monoclinic Ca3Np2PuN6 (C2/m, #12) | r²SCAN | bare plasma frequency ω<sub>pl</sub> 1.46 eV | rms Fermi velocity ⟨v_F²⟩^(1/2) 2.07 ×10⁵ m/s | ρ<sub>0λ</sub> product 53.3 ×10⁻¹⁶ Ω m² | lowest plasma frequency ω<sub>p</sub> 0.69 eV | ω<sub>p</sub>,max 1.95 eV | ρ<sub>0λ</sub> along the best axis 29.8 ×10⁻¹⁶ Ω m²
monoclinic cesium yttrium protactinium selenide Cs<sub>2</sub>YPaSe<sub>4</sub> (P2/m) | r2SCAN+rVV10 | bare plasma frequency ω<sub>pl</sub> 0.77 eV | rms Fermi velocity ⟨v_F²⟩^(1/2) 1.14 ×10⁵ m/s | ρ<sub>0λ</sub> product 140 ×10⁻¹⁶ Ω m² | lowest plasma frequency ω<sub>p</sub> 0.35 eV | ω<sub>p</sub>,max 1.00 eV | ρ<sub>0λ</sub> along the best axis 86.9 ×10⁻¹⁶ Ω m²
orthorhombic Sc<sub>3</sub>NSe (Cmcm) | r²SCAN | bare plasma frequency ω<sub>pl</sub> 3.29 eV | rms Fermi velocity ⟨v_F²⟩^(1/2) 3.46 ×10⁵ m/s | ρ<sub>0λ</sub> product 16.1 ×10⁻¹⁶ Ω m² | lowest plasma frequency ω<sub>p</sub> 2.79 eV | ω<sub>p</sub>,max 3.90 eV | ρ<sub>0λ</sub> along the best axis 11.5 ×10⁻¹⁶ Ω m²
monoclinic manganese telluride Mn<sub>3</sub>Te<sub>4</sub> (C2/m) | r²SCAN | bare plasma frequency ω<sub>pl</sub> 3.13 eV | rms Fermi velocity ⟨v_F²⟩^(1/2) 4.96 ×10⁵ m/s | ρ<sub>0λ</sub> product 26.4 ×10⁻¹⁶ Ω m² | lowest plasma frequency ω<sub>p</sub> 2.83 eV | ω<sub>p</sub>,max 3.62 eV | ρ<sub>0λ</sub> along the best axis 20.3 ×10⁻¹⁶ Ω m²
monoclinic nickel boride NiB<sub>4</sub> (Cm) | r²SCAN | bare plasma frequency ω<sub>pl</sub> 2.36 eV | rms Fermi velocity ⟨v_F²⟩^(1/2) 2.80 ×10⁵ m/s | ρ<sub>0λ</sub> product 28.3 ×10⁻¹⁶ Ω m² | lowest plasma frequency ω<sub>p</sub> 2.09 eV | ω<sub>p</sub>,max 2.54 eV | ρ<sub>0λ</sub> along the best axis 24.6 ×10⁻¹⁶ Ω m²
rhombohedral nickel(II) selenide | r²SCAN | bare plasma frequency ω<sub>pl</sub> 2.94 eV | rms Fermi velocity ⟨v_F²⟩^(1/2) 3.82 ×10⁵ m/s | ρ<sub>0λ</sub> product 23.4 ×10⁻¹⁶ Ω m² | lowest plasma frequency ω<sub>p</sub> 1.41 eV | ω<sub>p</sub>,max 4.69 eV | ρ<sub>0λ</sub> along the best axis 9.67 ×10⁻¹⁶ Ω m²
YSi2 (P6/mmm) | r²SCAN | bare plasma frequency ω<sub>pl</sub> 7.12 eV | rms Fermi velocity ⟨v_F²⟩^(1/2) 7.79 ×10⁵ m/s | ρ<sub>0λ</sub> product 8.12 ×10⁻¹⁶ Ω m² | lowest plasma frequency ω<sub>p</sub> 5.37 eV | ω<sub>p</sub>,max 7.85 eV | ρ<sub>0λ</sub> along the best axis 6.89 ×10⁻¹⁶ Ω m²
cubic Ru<sub>2</sub>ZrAl intermetallic (Fm-3m) | r²SCAN | bare plasma frequency ω<sub>pl</sub> 4.78 eV | rms Fermi velocity ⟨v_F²⟩^(1/2) 3.99 ×10⁵ m/s | ρ<sub>0λ</sub> product 9.21 ×10⁻¹⁶ Ω m²
orthorhombic LaFe<sub>4</sub>Al intermetallic (Cmmm) | r²SCAN | bare plasma frequency ω<sub>pl</sub> 2.23 eV | rms Fermi velocity ⟨v_F²⟩^(1/2) 2.25 ×10⁵ m/s | ρ<sub>0λ</sub> product 24.0 ×10⁻¹⁶ Ω m² | lowest plasma frequency ω<sub>p</sub> 1.10 eV | ω<sub>p</sub>,max 3.13 eV | ρ<sub>0λ</sub> along the best axis 12.4 ×10⁻¹⁶ Ω m²
tetragonal scandium ruthenium gallium carbide Sc<sub>2</sub>RuGaC (P4/mmm) | r²SCAN | bare plasma frequency ω<sub>pl</sub> 4.77 eV | rms Fermi velocity ⟨v_F²⟩^(1/2) 5.41 ×10⁵ m/s | ρ<sub>0λ</sub> product 12.0 ×10⁻¹⁶ Ω m² | lowest plasma frequency ω<sub>p</sub> 4.45 eV | ω<sub>p</sub>,max 5.36 eV | ρ<sub>0λ</sub> along the best axis 9.35 ×10⁻¹⁶ Ω m²
monoclinic Ca<sub>2</sub>Mg<sub>3</sub>Ir<sub>2</sub> intermetallic (C2/m) | r²SCAN | bare plasma frequency ω<sub>pl</sub> 3.67 eV | rms Fermi velocity ⟨v_F²⟩^(1/2) 5.20 ×10⁵ m/s | ρ<sub>0λ</sub> product 19.9 ×10⁻¹⁶ Ω m² | lowest plasma frequency ω<sub>p</sub> 3.17 eV | ω<sub>p</sub>,max 3.92 eV | ρ<sub>0λ</sub> along the best axis 17.2 ×10⁻¹⁶ Ω m²
HfVAu4 (P4/mmm) | r²SCAN | bare plasma frequency ω<sub>pl</sub> 2.94 eV | rms Fermi velocity ⟨v_F²⟩^(1/2) 4.04 ×10⁵ m/s | ρ<sub>0λ</sub> product 25.1 ×10⁻¹⁶ Ω m² | lowest plasma frequency ω<sub>p</sub> 1.71 eV | ω<sub>p</sub>,max 3.39 eV | ρ<sub>0λ</sub> along the best axis 19.5 ×10⁻¹⁶ Ω m²